Calculated properties

According to DFT (LDA), Hf₂CrN₃ (C2/m, no. 12) (ordered C2/m structure) (remark: doubtful: it includes the strain energy of another functional's geometry) has an energy relative to the C2/c order of -2.192 meV/atom.